{"compound": "trigonal TiNb2S6", "space_group": "P-3m1, trigonal", "method": "LDA", "G [GPa]": 40, "modulus of elasticity [GPa]": 99}
{"compound": "orthorhombic Ti5PtB8", "space_group": "Pmmm, orthorhombic", "method": "r²SCAN", "G [GPa]": 213, "modulus of elasticity [GPa]": 498}
{"compound": "triclinic Gd15MgTi15SiO48", "space_group": "P1, triclinic", "method": "r2SCAN+U", "G [GPa]": 74, "modulus of elasticity [GPa]": 196}
{"compound": "cubic ZrRuTe", "space_group": "F-43m, cubic", "method": "r2SCAN+rVV10", "G [GPa]": 68, "modulus of elasticity [GPa]": 178}